First-principles data

The neutral point defect V_Zr in ZrPd3Ge3Si [Pm, no. 6] (32-atom cell) was studied in HSE12, where its density of states within about 0.4 eV of the Fermi level equals 0.323 states/eV per atom.
When ZnS (wurtzite, P63mc) is measured, the hole mass is 0.6 m_e. 4H-zinc sulfide was studied in PBEsol, where its hole mass (harmonic mean over directions) equals 0.391 m_e.
ZrCu4Al8 [Immm, no. 71] was studied in r2SCAN+SOC, where its density of states within about 0.4 eV of the Fermi level equals 0.307 states/eV per atom.
A neutral B vacancy in Ba2MgB2S6 [C2/m] (33-atom cell) was studied in PBEsol (remark: doubtful), where its net spin moment of the cell equals 0.411 μB and its largest spin moment on one atom equals 0.046 μB.
Within r2SCAN, Ba5RhAu2 [Pbam] is found to have a formation energy of -0.5 eV/atom.
Experimentally, LaVO3 (Pnma) has an optical gap of 1.0 eV (perovskite, approximate value). Within r2SCAN, orthorhombic perovskite lanthanum vanadite (remark: not the ground state; doubtful: the gap is so narrow that the bands may be crossed or inverted) is found to have a calculated band gap of 0.1 eV.
Within LDA, the neutral point defect V_H in Mg2FeH6 (magnesium iron hydride) [Fm-3m, no. 225] (36-atom cell) is found to have a net spin moment of the cell of 0.973 μB and a largest spin moment on one atom of 0.511 μB.
Within HSE06, Al2B2P3As(11-20) [P3m1, no. 156] (5.3 Å film) is found to have a mean distance to the nearest neighbour of 2.089 Å, a distance between the film's outermost nuclei of 4.636 Å and a shortest distance between two atoms of 1.906 Å.
Within r2SCAN+rVV10, CoIn6Bi2 [P-62m] is found to have a density of states within about 0.2 eV of the Fermi level of 0.551 states/eV per atom.
The point defect Fe_Ta (site 2 of 2) in TaSe3 (tantalum triselenide) [P21/m, no. 11] (1 in 8) was studied in r2SCAN+rVV10, where its lattice constant a equals 9.861 Å, its lattice constant b equals 3.499 Å, its lattice constant c equals 10.54 Å, its mean distance from the doped site to its 8 nearest neighbours equals 2.720 Å and its change in volume per atom equals -0.296 %.
Within PET-MAD-S 1.6 (machine-learned potential), Cs3Y3Zn3BiSe8 [P1, no. 1] (close pair) is found to have an interaction energy of the pair (negative for attraction) of -0.849 eV.
Within TASK, the point defect Ag_Cd in CdIn2O4 (cadmium indate) [I41/amd, no. 141] (1 in 4) is found to have a calculated widest gap near the Fermi level of 1.775 eV and a calculated gap between filled and empty levels of 0.000 eV.